Simulation summary

Formula & Theory & Remark & Energy of reaction with all species adsorbed separately [eV] \\
\hline
decomposition of MoO2Br* into MoOBr* and O* over the Mo/Si-terminated (110) facet of MoSi2 in its tetragonal phase & optB88-vdW//rev-vdW-DF2 & this method puts whole depositions too far uphill & -0.24 \\